Simulation summary

- hydroxylated monoclinic HfO2(-111), with 2.3 terminal OH and 2.3 bridging OH per nm², reaction O-H* + RuCp2 → O-Ru(C5H5)* + CpH (RuCp2 = bis(cyclopentadienyl)ruthenium), 1.31 nm² cell, gas at 10 Pa: transition-state theory on rev-vdW-DF2//r2SCAN+rVV10 (remark: this method missed its lab check on sticking probabilities; an upper limit; the reference surface relaxed to a lower form) log10 of the net turnover frequency in s⁻¹ at 150 °C, neglecting competing reactions -14.6, log10 of the net turnover frequency in s⁻¹ at 250 °C, neglecting competing reactions -11.9, log10 of the net turnover frequency in s⁻¹ at 350 °C, neglecting competing reactions -10.0, log10 of the net turnover frequency in s⁻¹ at 450 °C, neglecting competing reactions -8.6